First-principles data

Q: What does transition-state theory on r2SCAN+rVV10 (no better than guessing on published processes) give for the initial uptake of tricarbonyl(trimethylenemethane)ruthenium after the inhibitor acetylacetone (enol) (100 Pa; a layer with a one-molecule gap in each cell wherever it stays) on clean Co(0001) compared with amorphous SiO2 with an OH density of 4.1 nm⁻² (p_precursor = 10 Pa) (remark: this method missed its lab check on sticking probabilities; first steps on ideal surfaces, not a film's selectivity; one patch of a glass that a learned potential made; the limits are for a further step that takes 1 s or no time; the reference surface relaxed to a lower form; the slab has a lower form; this approach missed its lab check on selectivity; uptake on Co(0001) may be too high)?
A: The lower bound on log10 of the ratio of uptake rates, Co(0001) to SiO2, at 250 °C is 7.3, the lower bound on log10 of the ratio of uptake rates, Co(0001) to SiO2, at 350 °C is 7.0, the upper limit of log10 of the uptake rate on Co(0001) over that on SiO2 at 250 °C is 8.8 and the upper limit of log10 of the uptake rate on Co(0001) over that on SiO2 at 350 °C is 10.3.